Ga₀.₇₅Sc₀.₂₅N in the flat-layer P6_3/mmc-type hexagonal structure (planarity imposed), 2.08% of cation sites occupied by La (unstressed, disorder represented by a single Ga₃₅Sc₁₂LaN₄₈ quasirandom cell) was studied in r²SCAN+rVV10, where its Q_Bader(Ga), mean equals 1.67 e, its Q_Bader(Sc), mean equals 1.90 e, its Q_Bader(La), mean equals 1.79 e and its Q_Bader(N), mean equals -1.73 e. Within r²SCAN+rVV10, GaN in the flat-layer P6_3/mmc-type hexagonal structure (planarity imposed), 33.3% of cation sites occupied by Er (unstressed, disorder represented by a single Ga₃₂Er₁₆N₄₈ quasirandom cell) is found to have a Q_Bader(Ga), mean of 1.63 e, a Q_Bader(Er), mean of 1.92 e and a Q_Bader(N), mean of -1.73 e. hexagonal layered GaN with the atomic layers fixed flat (εxx = εyy = +2% referred to the wurtzite phase's (0001) plane) was studied in r²SCAN+rVV10, where its Q_Bader(Ga), mean equals 1.71 e and its Q_Bader(N), mean equals -1.71 e. Within r²SCAN+rVV10, layered hexagonal phase of GaN containing strontium at 12.5% and titanium at 12.5% of the cation sites, constrained to stay flat (unstressed, disorder represented by a single Ga₃₆Sr₆Ti₆N₄₈ quasirandom cell) is found to have a Q_Bader(Ga), mean of 1.65 e, a Q_Bader(Ti), mean of 2.06 e, a Q_Bader(Sr), mean of 1.42 e and a Q_Bader(N), mean of -1.68 e.